Calculated properties

gaseous RuOF4, 10 Pa diluted in 100 Pa N$_2$
functional: unimolecular rate theory on ωB97M(2)//PBE0-D3(BJ)
remark: the same calculation in ωB97M-V missed its lab check on main-group rates
decadic logarithm of the maximum total rate coefficient for single-step unimolecular decomposition in s⁻¹ at 100 °C: -23.4
decadic logarithm of the maximum total rate coefficient for single-step unimolecular decomposition in s⁻¹ at 200 °C: -15.1
decadic logarithm of the maximum total rate coefficient for single-step unimolecular decomposition in s⁻¹ at 300 °C: -9.9
decadic logarithm of the maximum total rate coefficient for single-step unimolecular decomposition in s⁻¹ at 400 °C: -6.4
minimum possible temperature for the overall single-step unimolecular decomposition rate to reach 0.01 s⁻¹: 600 °C